Simulation summary

Formula	Symmetry	System	Functional	Remark	Result
MnN	No. 139	-	PBEsol+DMFT	-	largest paramagnetic-state d-shell local moment at long times 3.282 μ_B; largest instantaneous d-electron local moment 3.535 μ_B
CrFe2Rh	No. 139	-	PBEsol+DMFT	-	largest paramagnetic-state d-shell local moment at long times 0.941 μ_B; largest instantaneous d-electron local moment 2.245 μ_B; quasiparticle mass renormalization 2.041
GeMn2Se4(101) slab	No. 121	10.1 Å thick film	PBEsol+DMFT	not the ground state	largest paramagnetic-state d-shell local moment at long times 4.813 μ_B; largest instantaneous d-electron local moment 4.833 μ_B
AlCo4W(10-10) slab	No. 164	4.0 Å thick film	PBEsol+DMFT	-	largest paramagnetic-state d-shell local moment at long times 0.867 μ_B; largest instantaneous d-electron local moment 1.635 μ_B; quasiparticle mass renormalization 2.184
C5NbTa3	No. 8	-	PBEsol+DMFT	-	largest paramagnetic-state d-shell local moment at long times 0.018 μ_B; largest instantaneous d-electron local moment 1.632 μ_B; quasiparticle mass renormalization 1.008
Heusler AlFe2Mn	No. 225	manganese-site cobalt (Co_Mn), on 1 of 8 sublattice sites	PBEsol+DMFT	not the ground state	largest paramagnetic-state d-shell local moment at long times 2.323 μ_B; largest instantaneous d-electron local moment 2.792 μ_B
CoNiInSb	Pmma	neutral In vacancy, 32-atom cell	PBEsol+DMFT	-	largest paramagnetic-state d-shell local moment at long times 0.792 μ_B; largest instantaneous d-electron local moment 1.548 μ_B
fcc Co	-	-	PBEsol+DMFT	-	largest paramagnetic-state d-shell local moment at long times 0.738 μ_B; largest instantaneous d-electron local moment 1.615 μ_B
As4CoFe	No. 10	neutral cobalt monovacancy (V_Co), periodic cell with 24 atoms	PBEsol+DMFT	-	largest paramagnetic-state d-shell local moment at long times 0.509 μ_B; largest instantaneous d-electron local moment 1.687 μ_B
Ti3Ir2Zn3	P-62m	-	PBEsol+DMFT	-	largest paramagnetic-state d-shell local moment at long times 0.155 μ_B; largest instantaneous d-electron local moment 1.630 μ_B; quasiparticle mass renormalization 1.148
GaMoO4	No. 109	-	PBEsol+DMFT	-	largest paramagnetic-state d-shell local moment at long times 0.869 μ_B; largest instantaneous d-electron local moment 1.654 μ_B
Cr3N2(0001) slab	No. 167	4.7 Å thick film	PBEsol+DMFT	-	largest paramagnetic-state d-shell local moment at long times 0.315 μ_B; largest instantaneous d-electron local moment 2.007 μ_B
MgMnPd6	No. 107	-	PBEsol+DMFT	-	largest paramagnetic-state d-shell local moment at long times 4.106 μ_B; largest instantaneous d-electron local moment 4.186 μ_B
GaNiV	No. 107	neutral vanadium on the nickel site, periodic cell with 27 atoms	PBEsol+DMFT	-	largest paramagnetic-state d-shell local moment at long times 0.925 μ_B; largest instantaneous d-electron local moment 2.046 μ_B
Nb3Mo2CrC4N2	C2/m	-	PBEsol+DMFT	not the ground state	largest paramagnetic-state d-shell local moment at long times 0.781 μ_B; largest instantaneous d-electron local moment 2.044 μ_B; quasiparticle mass renormalization 1.414
As2CoLa(101) slab	No. 129	10.9 Å thick film	PBEsol+DMFT	-	largest paramagnetic-state d-shell local moment at long times 0.317 μ_B; largest instantaneous d-electron local moment 1.446 μ_B; quasiparticle mass renormalization 1.329